Q: What does r²SCAN give for Sc2Ag2C (R-3m)?
A: The ⟨ε_2^inter⟩ (800–2500 nm) is 32.

Q: What does r²SCAN give for HfRu4Al3 (Pmmm)?
A: The ⟨ε_2^inter⟩ (800–2500 nm) is 22.

Task: estimate the r²SCAN result for ScAlB3 (Cmcm).
Answer: ⟨ε_2^inter⟩ (800–2500 nm) 14

Task: estimate the r²SCAN result for PtAlTeO6 (P42nm).
Answer: ⟨ε_2^inter⟩ (800–2500 nm) 6.1

Q: What does r²SCAN give for Y6SnP2S3 (C2/m)?
A: The ⟨ε_2^inter⟩ (800–2500 nm) is 8.8.

Task: estimate the r²SCAN result for NiAu3Zn (Cmcm).
Answer: ⟨ε_2^inter⟩ (800–2500 nm) 20

Task: estimate the r²SCAN result for ZrRhIrSn (I-4m2).
Answer: ⟨ε_2^inter⟩ (800–2500 nm) 27

Q: What does r²SCAN give for Sc3NbPt12 (P4/mmm)?
A: The ⟨ε_2^inter⟩ (800–2500 nm) is 28.

Task: estimate the r²SCAN result for CaAuGe (Pnma).
Answer: ⟨ε_2^inter⟩ (800–2500 nm) 21

Q: What does r²SCAN give for Zr2Ti2SbAs (I4mm)?
A: The ⟨ε_2^inter⟩ (800–2500 nm) is 31.

Task: estimate the r²SCAN result for MoFeRh2 (I4/mmm).
Answer: ⟨ε_2^inter⟩ (800–2500 nm) 35

Task: estimate the r²SCAN result for beta-V4As3.
Answer: ⟨ε_2^inter⟩ (800–2500 nm) 29

Task: estimate the r²SCAN result for TaAl (Cmcm).
Answer: ⟨ε_2^inter⟩ (800–2500 nm) 26

Task: estimate the r²SCAN result for Pd5CuAu4 (P4/mmm).
Answer: ⟨ε_2^inter⟩ (800–2500 nm) 27

Q: What does r²SCAN give for Mo5SiB2 (T2)?
A: The ⟨ε_2^inter⟩ (800–2500 nm) is 63.

Q: What does r²SCAN give for CaLa2Au2 (P4/mbm)?
A: The ⟨ε_2^inter⟩ (800–2500 nm) is 40.

Q: What does r²SCAN give for HfRh5As (P4/mmm)?
A: The ⟨ε_2^inter⟩ (800–2500 nm) is 38.

Task: estimate the r²SCAN result for Sr3Zn4Sn4 (Immm).
Answer: ⟨ε_2^inter⟩ (800–2500 nm) 13

Q: What does r²SCAN give for RuZnSi4 (I4/mcm)?
A: The ⟨ε_2^inter⟩ (800–2500 nm) is 10.

Q: What does r²SCAN give for YZrNi2P2 (P6_3/mmc)?
A: The ⟨ε_2^inter⟩ (800–2500 nm) is 18.

Q: What does r²SCAN+rVV10 give for Y4TeSe3 (Pm-3m)?
A: The ⟨ε_2^inter⟩ (800–2500 nm) is 2.8.

Task: estimate the r²SCAN result for TiNb2Sn (P4/mmm).
Answer: ⟨ε_2^inter⟩ (800–2500 nm) 42

Task: estimate the r²SCAN result for Cu8Au2Ge (C2/m).
Answer: ⟨ε_2^inter⟩ (800–2500 nm) 44

Q: What does r²SCAN give for Sc2Ir3Si (P6_3/mmc)?
A: The ⟨ε_2^inter⟩ (800–2500 nm) is 40.